Computed values

Within vdW-DF, Mg2Pd3Sb (P-3m1) (+1.2% biaxial strain in the (0001) plane) is found to have a volume of 18 Å³ per atom.

Within r²SCAN, Y2PtAu (P4/mmm) (remark: doubtful: two programs disagree under PBEsol) is found to have a volume of 22 Å³ per atom.